At the SCAN+rVV10 level, orthorhombic Au2SnTe3 (No. 36) shows a density of electronic states g(E) within roughly 0.4 eV on either side of the Fermi level of 0.397 states/eV per atom.